We ran r2SCAN + T-matrix on As incorporated on the Ga sublattice (As_Ga) in ZnInGaO₄ (space group R3m) (ordered model, charge q = 0) (remark: not checked against measurements; the real, disordered material conducts heat much less well; rough, as an atom is too loosely held to be harmonic) and found that its lowest resonance frequency in phonon scattering from the phase shifts, including broad resonances is 1.8 THz.
We ran HSE06 (partly with r2SCAN force constants) + T-matrix on the carbon monovacancy (V_C) in 4H-SiC (space group P6₃mc) (polytype 4H, h site of the C sublattice, defect charge +2) (remark: not checked against measurements; the defect's scattering is probably a little low; a charged defect's resonance can depend on the cell's size; from a small supercell, whose images affect the defect strongly; a lower structure may have been missed; this charge state may not be the stable one) and found that its lowest resonance frequency in phonon scattering from the phase shifts, including broad resonances is 5.5 THz.
We ran PBEsol (partly with r2SCAN force constants) + T-matrix on interstitial Cu in rutile SnO2 (space group P42/mnm) (charge +2, 1 unpaired electron) (remark: not checked against measurements; the defect's scattering is probably a little low; a charged defect's resonance can depend on the cell's size; leaves out scattering by the defect's spin or reorientation) and found that its lowest resonance frequency in phonon scattering from the phase shifts, including broad resonances is 2.2 THz.
When Bi at a substitutional site (Bi_C) in C (space group Fd3̄m) (defect charge of +1) is calculated with HSE06 (partly with r2SCAN force constants) + T-matrix (remark: not checked against measurements; from a small supercell, whose images affect the defect strongly), the lowest resonance frequency in phonon scattering from the phase shifts, including broad resonances is 5.1 THz.
When Fe on Si's site in diamond cubic Si (space group Fd-3m) (charge -1, 1 unpaired electron) is calculated with r2SCAN + T-matrix (remark: not checked against measurements; leaves out scattering by the defect's spin or reorientation; rough, as its electronic state depends on the k-points), the lowest resonance frequency in phonon scattering from the phase shifts, including broad resonances is 1.4 THz.
We ran r2SCAN + T-matrix on W on B's site in BN (space group F-43m) (neutral, 1 unpaired electron) (remark: not checked against measurements; leaves out scattering by the defect's spin or reorientation; the force constants are rough) and found that its lowest resonance frequency in phonon scattering from the phase shifts, including broad resonances is 2.8 THz.
We ran PBEsol (partly with r2SCAN force constants) + T-matrix on Ni incorporated on the Ga sublattice (Ni_Ga) in GaAs (net charge: -1, number of unpaired electrons: 2) (remark: not checked against measurements; the defect's scattering is probably a little low; a charged defect's resonance can depend on the cell's size; leaves out scattering by the defect's spin or reorientation; from a small supercell, whose images affect the defect strongly; sensitive to a small gap between the defect's levels) and found that its lowest resonance frequency in phonon scattering from the phase shifts, including broad resonances is 1.2 THz.